DFT results

Calculations on a slab model of the (100) surface of CaNiCN (~9 Å thick, indexed on the ordered crystal's axes, outermost Ca replaced by Pb) with DFT (LDA) yield a calculated energy gap of 0.0 eV.
Calculations on the (100) surface of Au4In2SnSb (I4/mmm) (14.0 Å film) with HISS yield a calculated energy gap of 0.0 eV.